| compound | space group | system | functional | remark | result | experiment |
|---|---|---|---|---|---|---|
| CdHg₂MgS₄ | I-42m, No. 121 | - | HISS | - | elastic Debye temperature 215.7 K | - |
| Hf₃Ti | P4/mmm, No. 123 | - | r2SCAN meta-GGA | - | formation energy 0.19 eV per atom | - |
| GeMg₂Sb₄Si | I-4, No. 82 | - | r2SCAN meta-GGA | - | volume 30.8 Å³ per atom | - |
| BaBSe3 | P1 | - | DFT (PBEsol) | - | volume 27.9 Å³ per atom | - |
| Br₄Li₂Sr | C2/m, No. 12 | - | r2SCAN meta-GGA | - | computed band gap 5.29 eV | - |
| RbTlIn2Cl4 | P2/m | +1.2% biaxial strain in the (010) plane | DD-RSH-CAM | - | computed band gap 3.74 eV | - |
| SrFe2O6 | P-31m | - | SevenNet-l3i5 (machine-learned potential) | not the ground state | lowest optical phonon at the zone centre (negative if imaginary) 109.4 cm⁻¹ | - |
| CaFePtSi₂ | I-4m2, No. 119 | - | DFT (PBEsol) | - | density of states within about 0.2 eV of the Fermi level 0.430 states/eV per atom; shear modulus (Hill average) 84.20 GPa; Young's modulus (Hill average) 209.0 GPa; elastic constant C11 243.3 GPa; elastic constant C12 93.02 GPa; elastic constant C13 79.31 GPa | - |
| tetragonal scheelite BiVO4 | I41/a | - | r2SCAN meta-GGA | - | mean electronic relative permittivity 6.457; long-wavelength refractive index (mean over directions) 2.541; birefringence (extraordinary less ordinary index) -0.200 | BiVO4 (phase not stated): refractive index 2.45 (at 670 nm, mean index) |
| BIn₄Sb₅ | Imm2, No. 44 | - | PET-OMAD-S (machine-learned potential) | - | lowest optical phonon at the zone centre (negative if imaginary) 30.94 cm⁻¹ | - |
| Ga7P2As2Sb3 | I-4m2 | - | r2SCAN meta-GGA | - | computed band gap 0.47 eV | - |
| As₄Cl₄S₃Se | Cm, No. 8 | - | rVV10 | - | formation energy -0.51 eV per atom | - |
| SiSn | P-6m2, No. 187 | at 3 GPa | B1WC | - | computed band gap 0.92 eV | - |
| CaO₄W | P2/c, No. 13 | biaxially strained by +1.6% in the (100) plane | HSE06 hybrid DFT | - | computed band gap 4.93 eV | - |
| NbTa₂W₃ | P2/m, No. 10 | - | r²SCAN+SOC | - | volume 16.8 Å³ per atom | - |
| Nb₃S₈Ti | R3m, No. 160 | - | rVV10 | - | formation energy -1.18 eV per atom | - |
| Ba₂O₆RhTa | Fm-3m, No. 225 | - | DFT-LDA | - | volume 12.8 Å³ per atom | - |
| CGe₃Si₂ | Imm2, No. 44 | shear strain of +1.5% between the [010] and [100] directions | HSE06 hybrid DFT | - | energy relative to the unstrained cell 0.718 meV/atom; shear stress 0.860 GPa | - |
| Cd₂PbSSeTe | I4mm, No. 107 | - | revTPSS | - | density of states within about 0.2 eV of the Fermi level 0.229 states/eV per atom | - |
| Pd6AgAu3Sb2 | Cm | - | r2SCAN meta-GGA | doubtful: it relaxed to a cell whose proportions differ from the given one's by over 8% | elastic Debye temperature 181.6 K | - |
| γ-CuTi | P4/nmm, No. 129 | shear strain of +3% between the [100] and [001] directions | HSE06 hybrid DFT | - | density of states within about 0.2 eV of the Fermi level 0.429 states/eV per atom; mean Fermi velocity 4.777 10⁵ m/s; energy relative to the unstrained cell 3.130 meV/atom; shear stress 2.438 GPa | - |
| GaHg₂NaTe₄ | I-42m, No. 121 | - | DFT (PBEsol) | - | bulk modulus 33 GPa | - |
| Cl₆HfHg | R-3, No. 148 | uniaxial strain ∥ [0001]: +4.5%, transverse dimensions constant | HISS | - | computed smallest direct gap 3.882 eV | - |
| AsBr₂Cl₄NaRb₂ | I4/mmm, No. 139 | - | r²SCAN+rVV10 | - | computed band gap 3.08 eV | - |
| Cd₄HgTe₆Zn | P3m1, No. 156 | - | DFT (PBEsol) | doubtful: the gap is so narrow that the bands may be inverted | mean electron effective mass 0.03 electron masses | - |
| IrNi | P4/mmm, No. 123 | in the unit cell of IrRh | N12 | - | resistivity times mean free path, ρλ (mean over directions) 5.315 10⁻¹⁶ Ω m²; resistivity times mean free path, ρλ (in the basal plane) 5.051 10⁻¹⁶ Ω m²; resistivity times mean free path, ρλ (along c) 5.935 10⁻¹⁶ Ω m² | - |
| BaCaClP | R3m, No. 160 | - | DFT (PBEsol) | - | static dielectric constant 15.5 | - |
| B₂NRh₂Sr | I4/mmm, No. 139 | - | HSE06 hybrid DFT | - | density of states within about 0.2 eV of the Fermi level 0.138 states/eV per atom; shear modulus (Hill average) 71.88 GPa; Young's modulus (Hill average) 191.4 GPa; elastic constant C11 234.7 GPa; elastic constant C12 190.5 GPa; elastic constant C13 125.0 GPa | - |
| AsB₃GaN₃ | P3m1, No. 156 | - | r2SCAN meta-GGA | - | formation energy -0.20 eV per atom | - |
| BCoMg | P4/nmm, No. 129 | - | RPA@r²SCAN | - | formation energy -0.14 eV per atom | - |
| GeLiRhZr | F-43m, No. 216 | - | PET-OMAD-S (machine-learned potential) | - | lowest optical phonon at the zone centre (negative if imaginary) 171.6 cm⁻¹; mean lattice thermal conductivity at 300 K 8.840 W/(m K); mean lattice thermal conductivity at 300 K with a single isotope of each element 9.341 W/(m K) | - |
| S₄Se₆Ti₂W₃ | P3m1, No. 156 | - | DFT (PBEsol) | doubtful: it includes the strain energy of another functional's geometry | formation energy -0.74 eV per atom | - |